Q: What does rev-vdW-DF2 give for subsurface interstitial O under the Si/Ti-terminated TiSi(210) surface (axes b < c < a, the most weakly bound atom of an adsorbed layer of 10.3 O atoms/nm² (10 per cell), with the others left on the surface, most stable site up to 2.15 Å deep)?
A: The maximum host-atom displacement induced by all O atoms in the cell is 0.96 Å and the lattice distortion energy of the host per cell, induced by all O atoms together is 3.85 eV.

Task: estimate the optB86b-vdW on r2SCAN geometries result for Si on Hf's site in HfB2 (space group P6/mmm) (rich limits set by the pure elements or spontaneous vacancies, ignoring other compounds) (remark: not checked against measurements; may not be converged with the cell's size).
Answer: dissolution energy of Si from bulk Si (Hf-rich) 6.15 eV and dissolution energy of Si from bulk Si (B-rich) 3.03 eV